- Cd₂ScSbO₆ (space group R3): r²SCAN shifted to the HSE06 gap refractive index at long wavelengths 2.01, electronic permittivity 4.04, refractive index at 589 nm 2.05, birefringence at long wavelengths 0.041, birefringence at 589 nm 0.043, Abbe number 33
- Ba₂CmReO₆ (space group Fm3̄m): HSE computed least direct gap 1.34 eV
- Fr₂TbAgBr₆ (space group Fm3̄m): r²SCAN+rVV10 distance to the next valence band 0.00 eV
- HfTeS (space group P3m1): HSE computed least direct gap 1.19 eV, computed band gap with spin-orbit coupling 0.00 eV
- TiAu4In (space group Pmmm): r²SCAN wavelength (dip in reflectance) 520 nm, reflectance (dip in reflectance) 53 %
- HfTi2Mo (space group Immm): r²SCAN net magnetic moment 0.00 μB/atom
- BaLaON (space group Pmc2₁): r²SCAN elastic constant (C44) 26.9 GPa, elastic constant (C55) 32.4 GPa, elastic constant (C66) 7.2 GPa
- NiPS (space group P2₁/c): r²SCAN electrons per atom (filled shells, Ni 3d) 8.7, band centre from the Fermi level (filled shells, Ni 3d) -2.85 eV, electrons per atom (filled shells, P 3p) 3.3, band centre from the Fermi level (filled shells, P 3p) -4.66 eV, electrons per atom (filled shells, S 3p) 4.5, band centre from the Fermi level (filled shells, S 3p) -4.73 eV